1. diamond-cubic Ge [Fd-3m], interstitial Mn, at the measured lattice, charge +2, spin 5/2, about Td symmetry, nucleus: Ge with 4 Ge at 2.44 to 2.45 Å, 5.02 Å from the atom with the most spin, mean of 4 alike: DFT-HSE06 (remark: the isotropic part lacks core polarization) a_iso(⁷³Ge) -1.16 MHz, b(⁷³Ge) (hyperfine tensor with A∥ = a + 2b) -0.20 MHz